First-principles data

single Co adatom on the Cu(100) surface whose outermost layer is one-quarter Al by r2SCAN+rVV10 (remark: the added element's arrangement is assumed) -> energy change on exchange with a surface atom -0.210 eV
a single Ru adatom on Mo(110) with Si in a quarter of its top layer by r2SCAN+rVV10 (remark: the added element's arrangement is assumed) -> energy change on exchange with a surface atom -0.332 eV
single Ru adatom on the W(110) surface whose outermost layer is one-quarter Pt by r2SCAN+rVV10 (remark: the added element's arrangement is assumed) -> energy change on exchange with a surface atom -0.344 eV
a single Ir adatom on Co(10-10) by RPBE -> energy change on exchange with a surface atom -0.508 eV